According to TASK, H interstitial (H_i) near the interface, o-HfO2(100) on a-SiO2 (distance to interface 2 = 1.0 Å, in a-SiO2, CN(O) = 1 at q = +1, CN(Hf) = 1 and CN(Si) = 1 at q = -1) (remark: one site in one model; shallow levels aren't counted) has a stable charge with the Fermi level at the VBM of orthorhombic HfO2 of 1 e and a stable charge with the Fermi level at the CBM of orthorhombic HfO2 of -1 e.